DFT (PBE) gives NaBe4P3 (R-3m, No. 166) an energy of formation of -0.4 eV per atom. DFT (PBE) predicts that Hf5Si3 (P63/mcm, No. 193) has an energy of formation of -0.7 eV per atom. When it is measured, the formation enthalpy is -559 kJ/mol, or -0.724 eV/atom (298 K).